Calculated properties

crystal	symmetry	system	experiment	method	remark	formation energy [eV/atom]
CaMnS$_3$	P6$_3$mc	-	-	PBE	-	-0.98
HfZrO4	Pmmn	-	-	PBE	-	-3.45
fluorite-type silicon(IV) oxide	-	-	SiO2 (alpha, P3121): formation enthalpy -910.94 kJ/mol (298 K)	vdW-DF	-	-1.52
WMo	Cmmm	-	-	PBE	-	0.00
Fe2Al2As2O9	Pbam	-	-	PBE+U	-	-2.24
SnGeSi$_{10}$	Cm	-	-	PBE	-	0.06
WSnS$_4$	P3m1	-	-	r2SCAN+rVV10	-	-0.54
Mo$_3$ReTe$_8$	Pmm2	-	-	LDA	doubtful: it includes the strain energy of another functional's geometry	-0.18
YMoSi	P4/nmm	-	-	RPBE	-	-0.53
Zr2Al	I4/mcm	-	-	LDA	doubtful: it includes the strain energy of another functional's geometry	-0.31
CSi$_2$O$_6$	C222	-	-	PW91	doubtful: it includes the strain energy of another functional's geometry	-2.14
GaBP$_2$	P3m1	-	-	PET-OMAD-S (machine-learned potential)	-	-0.17
CdSc$_2$Si$_2$O$_8$	P$\bar{3}$c1	-	-	PBE	-	-2.76
TaNbW$_2$Si$_8$	Cmm2	ordered, space group Cmm2, 25% unlike pairs	-	PET-OMAD-S (machine-learned potential)	-	-0.48
WHfS$_3$Se	P3m1	-	-	r2SCAN	doubtful: it includes the strain energy of another functional's geometry	-1.08
HoNi2GeC	Cmcm	-	-	PBE	-	-0.40
SnSSe	P3m1	ordered, space group P3m1, 20% unlike pairs	-	r2SCAN+D3(BJ)	doubtful: it includes the strain energy of another functional's geometry	-0.51
Cd$_3$HgSe$_4$	R3m	-	-	LDA	-	-0.45
Mn7PbO12	Im-3	-	-	PBE+U	-	-1.92
FeCoNi$_2$B$_4$	Cm	-	-	MACE-MPA-0 (machine-learned potential)	-	-0.28
MgHgSeTe	R3m	-	-	PBE+D3	-	-0.66
zinc-blende ZnS	-	-	formation enthalpy -206 kJ/mol (zincblende, 298.15 K)	PBEsol	-	-0.83
Sr$_2$MgCr$_2$O$_7$	P$\bar{4}$2$_1$m	-	-	PBE+U	-	-2.66
Nb2FePt3	R-3m	-	-	LDA	not the ground state; doubtful: it includes the strain energy of another functional's geometry	-0.29
GeSnO$_2$	P4mm	-	-	LDA	-	-1.42
HfTaNb4N6	P3m1	-	-	PET-OMat-S (machine-learned potential)	-	-1.07
PtNi$_2$CoAl$_2$	P4mm	-	-	PBE	-	-0.44
SnGeSi$_4$N$_8$	Pm	-	-	PBEsol	-	-0.74
Cd$_2$Zn$_3$Se$_2$Te$_3$	Cm	-	-	BLYP	doubtful: it includes the strain energy of another functional's geometry	-0.58
ScGaAl$_2$O$_6$	Cm	-	-	PBEsol	-	-2.92
ZnSnO2	P4/nmm	-	-	MACE-MPA-0 (machine-learned potential)	doubtful: it includes the strain energy of another functional's geometry	-1.31
GdCo$_2$GeSi	I4mm	-	-	MACE-MPA-0 (machine-learned potential)	-	-0.71